Calculated properties

## Fe2Al (I41/amd)
r2SCAN+SOC results
orbital moment per Al atom (M ∥ c): -0.003 μB
orbital moment per Al atom (M ∥ a): -0.002 μB

## γ-LiFeO2 (I41/amd)
r2SCAN+SOC results
orbital magnetic moment of iron with spins along [112]: 0.018 μB
μ_orb of Fe (spins ∥ [1 1 −0.21]): 0.017 μB

## FePd12Pt3 intermetallic (P4/mmm)
r2SCAN+SOC results
orbital moment per Fe atom (M ∥ c): 0.041 μB
orbital moment per Fe atom (M ∥ a): 0.048 μB

## Fe2Pd8In intermetallic (C2/m)
r2SCAN+SOC results
m_orb(Fe) for M ∥ b: 0.055 μB
μ_orb of Fe (spins ∥ [0.13 0 1]): 0.061 μB

## Hf4CoPd intermetallic (P4/mcc)
r2SCAN+SOC results
orbital moment per Co atom (M ∥ c): 0.038 μB
orbital moment per Co atom (M ∥ a): 0.025 μB

## iron zinc germanide (Fe9ZnGe2) (I4/mmm)
r2SCAN+SOC results
orbital moment per Zn atom (M ∥ c): -0.002 μB
orbital moment per Zn atom (M ∥ a): -0.002 μB

## Hf4VZn3 (P4/mmm)
r2SCAN+SOC results
orbital moment per V atom (M ∥ a): -0.107 μB

## Ti2CoIr2CuIn2 (P-4m2)
r2SCAN+SOC results
orbital moment per Co atom (M ∥ c): 0.045 μB
orbital moment per Co atom (M ∥ a): 0.044 μB

## FeNi12In3 intermetallic (P4/mmm)
r2SCAN+SOC results
orbital moment per Fe atom (M ∥ c): 0.052 μB
orbital moment per Fe atom (M ∥ a): 0.049 μB

## Zr2Mn3Ru intermetallic (P6_3/mmc)
r2SCAN+SOC results
orbital moment per Zr atom (M ∥ c): -0.002 μB
orbital moment per Mn atom (M ∥ c): 0.002 μB
μ_orb of Zr (spins ∥ [0.07 1 0]): 0.000 μB
μ_orb of Mn (spins ∥ [0.07 1 0]): 0.009 μB

## iron palladium telluride (Fe2Pd8Te) (C2/m)
r2SCAN+SOC results
μ_orb of Fe (spins ∥ [−0.07 0 1]): 0.052 μB
m_orb(Fe) for M ∥ b: 0.052 μB

## sodium cobalt manganese oxide (Na2Co2MnO6) (C2/m)
r2SCAN+SOC results
μ_orb of Co (spins ∥ [0.97 0 1]): 0.003 μB
μ_orb of Mn (spins ∥ [0.97 0 1]): -0.013 μB
μ_orb of Co (spins ∥ [1 0 −0.63]): 0.000 μB
μ_orb of Mn (spins ∥ [1 0 −0.63]): -0.012 μB

## barium tantalum molybdenum oxide (Ba2TaMoO6) (Fm-3m)
r2SCAN+SOC results
orbital moment per Ta atom (M ∥ c): -0.010 μB
orbital moment per Mo atom (M ∥ c): -0.065 μB
orbital moment per Ta atom (M ∥ a): -0.001 μB
orbital moment per Mo atom (M ∥ a): -0.062 μB

## FePd4Cu5 intermetallic (P4/mmm)
r2SCAN+SOC results
orbital moment per Fe atom (M ∥ c): 0.067 μB
orbital moment per Fe atom (M ∥ a): 0.054 μB

## barium manganese arsenide (BaMn3As3) (P6_3/m)
r2SCAN+SOC results
orbital moment per Mn atom (M ∥ c): 0.017 μB
orbital moment per As atom (M ∥ c): 0.002 μB
orbital moment per Mn atom (M ∥ a): 0.018 μB
orbital moment per As atom (M ∥ a): -0.001 μB

## niobium chromium boride (NbCrB3) (Cmcm)
r2SCAN+SOC results
μ_orb of Cr (spins ∥ [0 0.17 1]): -0.004 μB
μ_orb of Cr (spins ∥ [0 −0.16 1]): -0.003 μB

## yttrium iron boride (Y2FeB) (R3m)
r2SCAN+SOC results
orbital moment per Fe atom (M ∥ c): 0.028 μB
orbital moment per B atom (M ∥ c): -0.008 μB
orbital moment per Fe atom (M ∥ a): 0.032 μB
orbital moment per B atom (M ∥ a): -0.003 μB

## Na2Mn(AsO4)(CO3) (P2_1/m)
r2SCAN+SOC results
m_orb(Mn) for M ∥ b: -0.008 μB

## VIrPt2 intermetallic (P4/mmm)
r2SCAN+SOC results
orbital moment per V atom (M ∥ c): -0.022 μB
orbital moment per Ir atom (M ∥ c): 0.089 μB
orbital moment per Pt atom (M ∥ c): 0.038 μB
orbital moment per Ir atom (M ∥ a): 0.079 μB
orbital moment per Pt atom (M ∥ a): 0.032 μB

## cobalt boride (Co3B) (I-4)
r2SCAN+SOC results
orbital moment per B atom (M ∥ c): -0.003 μB
orbital moment per B atom (M ∥ a): -0.002 μB

## MnPt3Cu (Cmcm)
r2SCAN+SOC results
μ_orb of Mn (spins ∥ [1 −0.36 0]): 0.037 μB
orbital moment per Mn atom (M ∥ c): 0.049 μB

## NbV4Fe5 (P4/mmm)
r2SCAN+SOC results
orbital moment per Nb atom (M ∥ c): -0.009 μB

## potassium manganese tin chloride (KMnSnCl5) (C2/c)
r2SCAN+SOC results
μ_orb of Mn (spins ∥ [1 0 0.14]): 0.005 μB
m_orb(Mn) for M ∥ b: 0.005 μB

## La2NiRh4Sb3 (P-4m2)
r2SCAN+SOC results
orbital moment per La atom (M ∥ c): -0.005 μB
orbital moment per La atom (M ∥ a): -0.005 μB